Computed values

According to DFT (LDA), an As substitutional on S in CdMgSSe in Pmm2 (1 in 8) (remark: doubtful: it includes the strain energy of another functional's geometry) has a substitution energy of 2.8 eV.

According to SevenNet-l3i5 (machine-learned potential), the (100) surface of TiNbO4 in Cmmm (6.6 Å film) has a surface energy γ of 0.6 J m-2.

At the DFT-PBEsol level, a (101)-oriented surface of ZrGeSb in P4/nmm (10.4 Å film) shows a work function of 4.6 eV.

According to DFT-PBEsol, a (111)-oriented surface of Pt<sub>3</sub>Au in Pm-3m (9.3 Å film) (remark: doubtful: it includes the strain energy of another functional's geometry) has a surface energy γ of 1.7 J m-2.

At the DFT-r2SCAN level, SrCaSi in Pnma shows a theoretical largest gap near E<sub>F</sub> of 0.685 eV and a theoretical HOMO-LUMO energy gap ΔE<sub>HL</sub> of 0.685 eV.

At the r2SCAN+D3(BJ)-ATM+SOC level, a neutral C-on-Ge antisite in Si2CGe in P-4m2 (32-atom cell) shows an electronic density of states near the Fermi level (within about 0.4 eV) of 0.141 states/eV per atom.

At the DFT (LDA) level, C15 CaAl<sub>2</sub> shows an electronic density of states near the Fermi level (within about 0.4 eV) of 0.516 states/eV per atom.

According to DFT-PBE, a Mg substitutional on Ga in GaAl<sub>2</sub>N<sub>3</sub> in Cmc2<sub>1</sub> (1 in 4) (remark: doubtful) has a net spin magnetic moment per cell of 0.382 μB and a maximum local spin moment of 0.039 μB.

According to MACE-MPA-0 (machine-learned potential), P at the S position (next to 2 Mo and 1 Ti) in TiMo2ReS8 in Pmm2 (1 in 16) (remark: doubtful: it includes the strain energy of another functional's geometry) has a substitution energy of 1.4 eV.

According to DFT-PBE, a neutral Cu interstitial defect in galena (lead sulphide) (32-atom cell, Pb-rich) has a formation energy of 1.2 eV.

At the DFT-PBE level, Ag substituting for Zn in C15 MgZn2 in Fd-3m (1 in 16) (remark: doubtful) shows a substitution energy of -0.2 eV.

According to DFT-PBE, a (001)-oriented surface of TaW<sub>2</sub> in Fmmm (13.5 Å film) has an electronic density of states near the Fermi level (within about 0.2 eV) of 0.603 states/eV per atom.

At the SevenNet-l3i5 (machine-learned potential) level, TaNbWSe<sub>4</sub>S<sub>2</sub> in Cm (remark: doubtful: it includes the strain energy of another functional's geometry) shows a ΔH<sub>mix</sub> relative to TaNbWS<sub>6</sub> (Cm) and TaNbWSe<sub>6</sub> (Cm) of 4.007 meV/atom.

At the DFT-PBEsol level, a sheet of 1T-HfS2 in P-3m1 (1 layer) shows an electron affinity (EA) of 5.3 eV.

At the DFT (LDA) level, an Ag substitutional on Mg (site 1 of 4) in Mg<sub>4</sub>GeSiO<sub>8</sub> in Ima2 (1 in 8) shows a maximum local spin moment of 0.399 μB.

At the MACE-MPA-0 (machine-learned potential) level, a neutral Ge-on-Si antisite (site 3 of 3) in SnSiGe2 in P1 (24-atom cell, from the pure elements) shows a formation energy of -0.1 eV.